Calculated properties

[HSE] As2 Bi1 Y3 in P-3m1, P3m1 chemical order, 33% hetero-pairs (remark: doubtful: it includes the strain energy of another functional's geometry): configurational energy relative to the ordered P-3m1 structure containing 33% unlike pairs = -0.689 meV per atom
[DFT-LDA] As1 In3 Sb2 in P-3m1, P3m1 chemical order, 17% hetero-pairs (remark: doubtful: it includes the strain energy of another functional's geometry): configurational energy relative to the ordered P-3m1 structure containing 33% unlike pairs = 0.708 meV per atom
[r2SCAN0] Sn3SeTe2 in P-3m1, P3m1 order with 17% unlike pairs (remark: doubtful: it includes the strain energy of another functional's geometry): configurational energy relative to the ordered P-3m1 structure containing 33% unlike pairs = -0.388 meV per atom